{"compound": "dissociation of adsorbed CH3CH2I into adsorbed CH2CH2I and H on Ru(0001) with 1.9 preadsorbed Cp ligands per nm²", "system": "lateral cell area: 1.59 nm²", "method": "optB88-vdW//rev-vdW-DF2", "remark": "the same calculation in rev-vdW-DF2 missed its lab check on clean surfaces' barriers; the saddle is mainly another motion than the bond's breaking; a reactant or product has no intact minimum; the clean surface's cell may differ in width; the clean surface's value is doubtful; further bonds break past the saddle", "transition-state destabilisation relative to the clean surface, both energies referenced to the gas (positive = less stable) [eV]": 0.17}